SiH3 adsorbed on Si-terminated NiSi2(111) precovered with 13.0 Ni per nm² (1.15 nm² cell) was studied in rev-vdW-DF2 (remark: this method missed its lab check on clean surfaces), where its formation energy with SiH4(g) and H2(g) as reference states equals -1.86 eV and its ΔΔE_ads vs. clean surface (positive = weaker binding) equals -1.21 eV.
a Ge vacancy near the interface between SiO2 and relaxed Si0.25Ge0.75(001) (4.7 Å into the Si0.25Ge0.75 from interface 2, at a site bonded to 3 Ge + 1 Si, Fermi level at the VBM of Si0.25Ge0.75, against Ge) was studied in HISS (remark: one site in one model; a nearby site is lower; a lower state of another sort isn't counted; includes a wider rearrangement of the stack; the carrier is trapped on other atoms nearby; not checked against measurements), where its defect formation energy in charge state +1 equals 3.93 eV.
SiH3SiH2 adsorbed on the Si-terminated Mo3Si(110) surface precovered with 8.9 Si atoms/nm² (1.35 nm² cell) was studied in optB88-vdW//rev-vdW-DF2 (remark: the same calculation in rev-vdW-DF2 missed its lab check on clean surfaces), where its formation energy with SiH4(g) and H2(g) as reference states equals -0.87 eV.
TiCp2 adsorbed on Si-terminated TiSi(210) (axes b < c < a) was studied in optB88-vdW//rev-vdW-DF2 (remark: the same calculation in rev-vdW-DF2 missed its lab check; the surface itself rearranges), where its ΔEf (vs. Ti(s), CH4(g), H2(g)) equals 8.95 eV.
SiHI2 adsorbed on the Si-terminated C54-TiSi2(111) surface precovered with 8.8 Si atoms/nm² (1.36 nm² cell) was studied in optB88-vdW//rev-vdW-DF2 (remark: the same calculation in rev-vdW-DF2 missed its lab check on clean surfaces), where its formation energy (gas-phase references: HI, SiH4, H2) equals -2.40 eV and its ΔΔE_ads vs. clean surface (positive = weaker binding) equals 0.09 eV.
H_i near the SiO2/Si0.75Ge0.25(110) interface, Si0.75Ge0.25 coherently strained to Si (0.3 Å into the Si0.75Ge0.25 from interface 1, bonded to 2 Si at charge +1, bonded to 1 Si at charge -1, Fermi level at the VBM of Si0.75Ge0.25, against H2 molecules) was studied in HSE06 (remark: one site in one model; not checked against measurements), where its defect formation energy in charge state +1 equals 0.71 eV and its defect formation energy in charge state -1 equals 1.76 eV.
Within r2SCAN+rVV10//rev-vdW-DF2, SiH3 adsorbed on Ni-terminated δ-Ni2Si(100) (axes b < a < c) precovered with 13.4 Si per nm² (1.05 nm² cell) (remark: the same calculation in rev-vdW-DF2 missed its lab check on clean surfaces; the surface itself rearranges) is found to have a formation energy with SiH4(g) and H2(g) as reference states of -1.16 eV and a ΔΔE_ads vs. clean surface (positive = weaker binding) of 1.04 eV.
Hf on Si's site near the interface of monoclinic HfO2(001) on amorphous SiO2 (1.6 Å into the amorphous SiO2 from interface 2, at a site bonded to 4 O, Fermi level at the VBM of monoclinic HfO2, against hcp Hf and Si) was studied in HSE06 (remark: one site in one model; a hybrid's energy for a metal is a doubtful reference; not checked against measurements), where its defect formation energy in charge state 0 equals 0.00 eV.
Within HISS, oxygen vacancy (V_O) in the vicinity of the HfO2/GaAs(110) interface (5.4 Å into the amorphous HfO2 from interface 1, the upper (110) face of GaAs against HfO2, at a site bonded to 3 Hf, Fermi level at the VBM of GaAs, against O2 molecules) (remark: one site in one model; not checked against measurements) is found to have a defect formation energy in charge state +1 of 5.70 eV and a defect formation energy in charge state 0 of 6.88 eV.
atomic O adsorbed on Mo(110) precovered with 3.6 PF3 per nm² (1.12 nm² cell) was studied in RPBE//rev-vdW-DF2 (remark: the same calculation in rev-vdW-DF2 missed its lab check on clean surfaces), where its formation energy with H2O(g) and H2(g) as reference states equals -1.46 eV and its ΔΔE_ads vs. clean surface (positive = weaker binding) equals -0.06 eV.
Within r2SCAN+rVV10//rev-vdW-DF2, COOH/Ir(111) with 1.9 EtCp nm⁻² preadsorbed (1.61 nm² cell) (remark: the same calculation in rev-vdW-DF2 missed its lab check on clean surfaces) is found to have a formation energy (gas-phase references: H2O, CH4, H2) of 1.11 eV.
Within RPBE//rev-vdW-DF2, CH3CHOH on CH2CHCHCH2-precovered Ru(0001) (2.0 CH2CHCHCH2/nm²) (1.02 nm² cell) (remark: the same calculation in rev-vdW-DF2 missed its lab check on clean surfaces) is found to have a formation energy (gas-phase references: CH4, H2O, H2) of 2.77 eV and a ΔΔE_ads vs. clean surface (positive = weaker binding) of 0.31 eV.
SiH3SiHSiH3 on Co/Si-terminated CoSi(100) with 13.7 preadsorbed Si atoms per nm² (1.17 nm² cell) was studied in optB88-vdW//rev-vdW-DF2 (remark: the same calculation in rev-vdW-DF2 missed its lab check on clean surfaces), where its formation energy with SiH4(g) and H2(g) as reference states equals -1.08 eV and its ΔΔE_ads vs. clean surface (positive = weaker binding) equals 1.98 eV.
Within RPBE//rev-vdW-DF2, Ir(Me-amd)(CO) adsorbed on Si-terminated IrSi(011) (axes b < a < c) precovered with 15.3 Si per nm² (1.57 nm² cell, Me-amd: N,N'-dimethylacetamidinate) (remark: the same calculation in rev-vdW-DF2 missed its lab check on clean surfaces; the surface itself rearranges; the layer is metastable) is found to have an E_form (ref. Ir(s), CH4(g), NH3(g), H2O(g), H2(g)) of 5.40 eV and a ΔΔE_ads vs. clean surface (positive = weaker binding) of -0.77 eV.
interstitial O near the Al2O3–GaAs(001) interface (Ga-terminated GaAs) (8.1 Å into the GaAs from interface 2, the lower cation-terminated (001) face of GaAs against Al2O3, bonded to 1 As + 1 Ga at charge 0, bonded to 4 Ga at charge -2, Fermi level at the VBM of GaAs, against O2 molecules) was studied in r2SCAN (remark: one site in one model; not checked against measurements), where its defect formation energy in charge state 0 equals -0.98 eV and its defect formation energy in charge state -2 equals 0.86 eV.
CH3C(CH2)O on the (110) surface of tungsten was studied in optB88-vdW//rev-vdW-DF2 (remark: the same calculation in rev-vdW-DF2 missed its lab check), where its formation energy (gas-phase references: CH4, H2O, H2) equals 0.93 eV.
Within r2SCAN+rVV10//rev-vdW-DF2, CCNH on the (111) surface of platinum (remark: the same calculation in rev-vdW-DF2 missed its lab check) is found to have a formation energy (gas-phase references: CH4, NH3, H2) of 3.59 eV.
Within DD-PBE0, a substitutional chlorine impurity (Cl_O) in amorphous In-Ga-Zn-O of composition In:Ga:Zn = 5:1:3 (at an O site originally bonded to Zn at 1.99 Å, In at 2.05 Å, In at 2.09 Å, Fermi level at the conduction band minimum, against ½Cl2 and ½O2) (remark: a learned potential made the glass; not checked against measurements; one site in one model; includes a lasting rearrangement of the glass) is found to have a formation energy in charge state +1 of 0.98 eV.
O_i defect in amorphous Ga-Zn oxide, cation ratio Ga:Zn = 1:5 (at a site where it rests at charge 0 as a peroxide ion, with O bonded to Ga at 1.93 Å, Zn at 2.03 Å, Zn at 2.18 Å, and O bonded to Zn at 2.07 Å, Ga at 2.25 Å, Fermi level at the conduction band minimum, against ½O2) was studied in r2SCAN (remark: a learned potential made the glass; not checked against measurements, and a related check on crystals missed; one site in one model; includes a lasting rearrangement of the glass), where its formation energy in charge state -2 equals -1.24 eV.
Within HSE06, O-site F in amorphous Ga-Zn mixed oxide ([Ga]:[Zn] = 2:1) (at an O site originally bonded to Ga at 1.89 Å, Ga at 1.93 Å, Ga at 1.96 Å, Fermi level at the conduction band minimum, against ½F2 and ½O2) (remark: a learned potential made the glass; not checked against measurements; one site in one model; includes a lasting rearrangement of the glass) is found to have a formation energy in charge state +1 of -0.58 eV.
a Ge vacancy near the interface of pseudomorphic Si on Si0.75Ge0.25(001) (2.1 Å into the Si0.75Ge0.25 from interface 1, at a site bonded to 4 Si, Fermi level at the VBM of Si0.75Ge0.25, against Ge) was studied in HISS (remark: one site in one model; not checked against measurements), where its defect formation energy in charge state +2 equals 4.65 eV, its defect formation energy in charge state +1 equals 4.59 eV and its defect formation energy in charge state -2 equals 6.50 eV.
Cu(P(CH3)3)Cp adsorbed on Al/Cu-terminated θ-CuAl2(101) was studied in rev-vdW-DF2 (remark: this method missed its lab check; a bond is so stretched that an adsorbate may be little more than its pieces; some starts fell apart, so it may be short-lived), where its formation energy (against Cu(P(CH3)3)Cp(g)) equals -1.72 eV and its formation energy ΔEf with respect to solid copper and gaseous CH4, PH3 and H2 equals 5.98 eV.
Within r2SCAN, interstitial Zn near the interface of amorphous SiO2 on amorphous InGaZnO4 (model 2) (3.9 Å into the amorphous SiO2 from interface 2, bonded to 3 O at charge +2, unbonded at charge 0, Fermi level at the VBM of amorphous InGaZnO4, against hcp Zn) (remark: one site in one model; not converged with the cell's size; its depth differs with its charge; not checked against measurements) is found to have a defect formation energy in charge state +2 of -4.04 eV.
Zn substituting for Hf near the a-HfO2/a-In3GaZn2O8 interface (5.4 Å into the amorphous HfO2 from interface 1, at a site bonded to 6 O, Fermi level at the VBM of amorphous In3GaZn2O8, against hcp Zn and hcp Hf) was studied in HISS (remark: one site in one model; a hybrid's energy for a metal is a doubtful reference; not checked against measurements), where its defect formation energy in charge state 0 equals 9.37 eV, its defect formation energy in charge state -1 equals 11.60 eV and its defect formation energy in charge state -2 equals 12.83 eV.
interstitial O near the interface of SiO2 on the polar faces of 4H-SiC (3.9 Å into the amorphous SiO2 from interface 2, the C face, (000-1), of 4H-SiC against SiO2, bonded to 2 Si at charge 0, bonded to 2 Si at charge -2, Fermi level at the VBM of 4H-SiC, against O2 molecules) was studied in HSE06 (remark: one site in one model; its rebonding leaves an atom further out short of a bond; the defect moves or rebonds away from this site; not checked against measurements), where its defect formation energy in charge state 0 equals 1.83 eV and its defect formation energy in charge state -1 equals 2.11 eV.
CH2CH2NCH2 on Al-terminated Ni2Al3(10-11) was studied in RPBE//rev-vdW-DF2 (remark: the same calculation in rev-vdW-DF2 missed its lab check), where its formation energy (gas-phase references: CH4, NH3, H2) equals 3.03 eV.
Within optB88-vdW//rev-vdW-DF2, CH3O adsorbed on Rh(111) precovered with 1.9 (Cp) per nm² (1.57 nm² cell) (remark: the same calculation in rev-vdW-DF2 missed its lab check on clean surfaces) is found to have a formation energy (gas-phase references: CH4, H2O, H2) of 0.90 eV.
Within rev-vdW-DF2, CH3CC_ad on the NiAl(110) facet terminated by both Al and Ni and already bearing Al(CH3) at a surface density of 5.3 nm⁻² (0.94 nm² cell) (remark: this method missed its lab check on clean surfaces) is found to have a formation energy with CH4(g) and H2(g) as reference states of 3.69 eV and a ΔΔE_ads vs. clean surface (positive = weaker binding) of 0.16 eV.
interstitial F in amorphous In2O3 (at a site where it rests at charge -1 as a fluoride ion, with F bonded to In at 2.30 Å, In at 2.33 Å, In at 2.35 Å, Fermi level at the conduction band minimum, against ½F2) was studied in HISS (remark: a learned potential made the glass; not checked against measurements; one site in one model), where its formation energy in charge state -1 equals -3.13 eV.
Within HSE06, In on P's site near the interface of Al2O3 on In-terminated InP(001) (7.8 Å into the InP from interface 2, the lower cation-terminated (001) face of InP against Al2O3, at a site bonded to 4 In, Fermi level at the VBM of InP, against tetragonal In and black P) (remark: one site in one model; a hybrid's energy for a metal is a doubtful reference; not checked against measurements) is found to have a defect formation energy in charge state +2 of 2.03 eV, a defect formation energy in charge state +1 of 2.39 eV, a defect formation energy in charge state 0 of 2.98 eV, a defect formation energy in charge state -1 of 3.92 eV and a defect formation energy in charge state -2 of 5.29 eV.
interstitial-type O defect near the boundary of non-crystalline HfO2 on non-crystalline In2O3 (0.3 Å into the amorphous HfO2 from interface 2, bonded to 1 Hf + 2 O at charge +2, bonded to 3 Hf at charge -2, Fermi level at the VBM of amorphous In2O3, against O2 molecules) was studied in HSE06 (remark: one site in one model; includes a wider rearrangement of the stack; its depth differs with its charge; not checked against measurements), where its defect formation energy in charge state -2 equals 4.23 eV.
Cu(dmap) adsorbed on Al/Cu-terminated η2-CuAl(001) (axes b < c < a) (dmap: 1-dimethylamino-2-propoxide) was studied in RPBE//rev-vdW-DF2 (remark: the same calculation in rev-vdW-DF2 missed its lab check), where its E_form (ref. Cu(s), CH4(g), H2O(g), NH3(g), H2(g)) equals 4.78 eV.